Computed values

[DFT (PBEsol)] NaLi2PBr6 (space group R-3): bulk modulus B = 15 GPa